First-principles data

Q: What does ωB97M-V//ωB97X-D3(BJ) give for the gas-phase dissociative electron attachment e⁻ + Zr(OMe)3(SMe) → Zr(OMe)2(SMe) + OCH3⁻ (remark: not checked against measurements)?
A: The 0 K thermochemical limit for the reaction is 3.42 eV.